First-principles data

Within optB88-vdW//r²SCAN+rVV10, the reaction O-H* + MoCl5 → O-MoCl4* + HCl (with that O pulled off the surface) on surface-hydroxylated (-111)-oriented monoclinic HfO2 carrying 2.3 terminally bound and 2.3 bridged OH per nm² (supercell area of 1.31 nm²) (remark: r2SCAN+rVV10 missed its lab check on barriers; a lower path may exist; other bonds change too) is found to have a ΔE‡ relative to the separated reactants of -1.66 eV.
Bis(ethylcyclopentadienyl)ruthenium adsorbed on a full inhibitor layer of imidazole (bound by imidazole → C3H3N2* + ½ H2; 4.4 per nm²), less one molecule per cell, on bare Ru(0001) surface (supercell area of 1.57 nm²) was studied in r²SCAN+rVV10 (remark: not checked against measurements), where its non-dissociative adsorption energy (negative if bound) equals -1.05 eV.
The reaction aniline → NHPh* + H* (by N-H scission, with the H going to the surface's N) on bare cubic TaN(100), distorted (1.54 nm² cell) was studied in r²SCAN+rVV10 (remark: a structure isn't fully relaxed; the ideal slab's distortion is peculiar to this cell), where its Bader partial charge on the reacting Ta atom in the transition-state structure equals 1.89 e and its Bader partial charge on the reacting H atom in the transition-state structure equals 0.49 e.
Within transition-state theory on rev-vdW-DF2//r²SCAN+rVV10, the reaction MoF6 → MoF4* + F* + F* at a full inhibitor layer of aniline (bound by aniline → C6H6N* + ½ H2; 2.6 per nm²), less one molecule per cell, on bare Mo(110) surface (surface cell area 1.54 nm², p = 10 Pa) (remark: not checked against measurements; from a constrained structure, not a true saddle; with estimated vibrations) is found to have a log10 of the back-reaction rate constant in s⁻¹ at 400 °C of 13.1 and a log10 of the reactive sticking coefficient at 400 °C of 0.0.
The reaction Ru(C5H5)(CO)2* + H2 → RuH(C5H5)(CO)2* + H* (with that H on an atom that held the fragment) on amorphous TiO2 (4.1 OH/nm²) after O-H* + RuCpEt(CO)2 → O-Ru(C5H5)(CO)2* + C2H6 (surface cell area 1.46 nm², p = 10 Pa) was studied in transition-state theory on rev-vdW-DF2//r²SCAN+rVV10 (remark: not checked against measurements; a product has no bond to the surface, and might desorb; one patch of a glass that a learned potential made; other bonds change too), where its log10 of the back-reaction rate constant in s⁻¹ at 250 °C equals -2.2.
Within transition-state theory on ωB97M-V//r²SCAN+rVV10, H2 adsorbed on amorphous Ta2O5 with 4.7 OH per nm², carrying the product of O-H* + MoCp2H2 → O-MoH(C5H5)2* + H2 (1.27 nm² cell, gas at 10 Pa) (remark: not checked against measurements; one patch of a glass that a learned potential made; the precursor's own reaction is doubtful; the slab has a lower form) is found to have a log10 θeq of the intact molecule at 250 °C, neglecting reactions of -7.6.
HfCl4 adsorbed on a full inhibitor layer of pyridine (bound by pyridine → C5H4N* + H*; 2.0 per nm²) on amorphous MoO3 with 4.1 OH per nm² (a model of molybdenum's native oxide) (1.46 nm² cell, gas at 10 Pa) was studied in transition-state theory on rev-vdW-DF2//r²SCAN+rVV10 (remark: not checked against measurements; its electronic state is in doubt; one patch of a glass that a learned potential made; with estimated vibrations), where its log10 θeq of the intact molecule at 250 °C, neglecting reactions equals 0.0.
The reaction Si-H* + Hf(NEtMe)4 → Si-NEtMe* + HfH(NEtMe)3 (Hf(NEtMe)4 = tetrakis(ethylmethylamido)hafnium) on H-covered Si0.5Ge0.5(100)-(2×1) in which both atoms of every dimer carry one H each (supercell area of 1.22 nm²) was studied in ωB97M-V//r²SCAN+rVV10 (remark: r2SCAN+rVV10 missed its lab check on barriers; a lower path may exist; crowded by its periodic images; one random arrangement of the alloy), where its Ea from the adsorbed state equals 0.96 eV and its ΔE‡ relative to the separated reactants equals -0.05 eV.
Within transition-state theory on rev-vdW-DF2//r²SCAN+rVV10, the reaction Ru(PhEt)(Et-chd) → Ru(PhEt)* + Et-chd* (Ru(PhEt)(Et-chd) = (1-ethyl-1,4-cyclohexadiene)(ethylbenzene)ruthenium) at a full inhibitor layer of pyridine (bound by pyridine → C5H4N* + ½ H2; 4.7 per nm²), less one molecule per cell, on bare Cu(111) surface (surface cell area 1.48 nm², p = 10 Pa) (remark: not checked against measurements; a by-product's leaving isn't counted; a higher saddle may lie on the way; a spectator ligand has slipped on or left its metal; from a constrained structure, not a true saddle; the inhibitors move aside, over an unknown barrier; with estimated vibrations) is found to have a log10(net TOF / s⁻¹) at 150 °C, without competing reactions of -32.7, a log10(net TOF / s⁻¹) at 250 °C, without competing reactions of -26.3 and a log10(net TOF / s⁻¹) at 350 °C, without competing reactions of -22.0.
Within RPBE//r²SCAN+rVV10, the reaction N-H* + HfCp(NMe2)3 → N-Hf(C5H5)(NMe2)2* + HNMe2 (HfCp(NMe2)3 = (cyclopentadienyl)tris(dimethylamido)hafnium) on TiN(111) slab with NH groups filling all the positions that would continue the N sublattice (supercell area of 0.93 nm²) (remark: not checked against measurements) is found to have a ΔEr for non-interacting reactants going to non-interacting products of 1.31 eV.
Within transition-state theory on r²SCAN+rVV10, the reaction Mo(CO)6 → Mo(CO)5* + CO* at a full inhibitor layer of (dimethylamino)dimethyl(octyl)silane (bound by SiMe2(nOct)(NMe2) → SiC11H26N* + CH3*; 1.3 per nm²), less one molecule per cell, on bare W(110) surface (surface cell area 1.48 nm², p = 10 Pa) (remark: not checked against measurements; an upper limit; with estimated vibrations) is found to have a log10 of the reactive sticking coefficient at 250 °C of 0.0.
H2 adsorbed on a full inhibitor layer of butyltrihydroxysilane (bound by Si(nBu)(OH)3 + NH2* → SiC4H11O3* + NH3; 3.4 per nm²) on a-Si3N4 with 4.3 NH2/nm² and 4.3 NH/nm² (supercell area of 1.16 nm²) was studied in ωB97M-V//r²SCAN+rVV10 (remark: r2SCAN+rVV10 missed its lab check on layers' densities and losses; one patch of a glass that a learned potential made; the slab has a lower form), where its non-dissociative adsorption energy (negative if bound) equals -0.07 eV.